DFT results

crystal & symmetry & system & experiment & method & result \\
\hline
Nb7Cr & I4/mmm & - & - & GFN1-xTB (tight binding) & elastic constant C44 50.60 GPa; Poisson's ratio (Hill average) 0.349; longitudinal speed of sound in a polycrystal 4.629 km/s; transverse speed of sound in a polycrystal 2.232 km/s; elastic Debye temperature 286.7 K \\
HfRhGe & Pnma & - & - & DFT-PBEsol & formation energy -0.93 eV per atom \\
Ir2In5 & C2/c & - & - & DFT-PBEsol & bulk modulus 107 GPa \\
MgCdZnSe3 & P63mc & pressure: 6 GPa & - & PBEsol+U & volume 23.2 Å³ per atom \\
In3Al2B2N7 & I4mm & pressure: 9 GPa & - & DFT-PBEsol & density of states within about 0.4 eV of the Fermi level 0.092 states/eV per atom \\
Ba2HgSbBi & Cmc21 & +0.75% biaxial strain in the (001) plane & - & DFT-r2SCAN & longest distance from Ba to its first shell of neighbours 3.616 Å; strain normal to the (001) plane -1.034 % \\
FeAu2In & Pmmm & - & - & DFT-HSE06 & net magnetic moment 0.00 μB per atom \\
Sc3Cd2In & P4/mmm & (100)-plane biaxial strain: +1.2% & - & DFT-r2SCAN & volume 22.2 Å³ per atom \\
Hg2Mg3Se5 & R3m & - & - & DFT-PBEsol & formation energy -0.80 eV per atom \\
CaIn2BaCl6 & R3 & - & - & DFT-PBEsol & formation energy -1.79 eV per atom \\
bcc Ag & - & [001] axis strained by +3.6%, remaining dimensions unchanged & unstrained Ag (Fm-3m): band gap 0 eV (a metal, no gap) & DFT-HSE06 & calculated band gap 0.00 eV \\
LaYTa2O8 & C2 & - & - & DFT-PBEsol & formation energy -3.34 eV per atom \\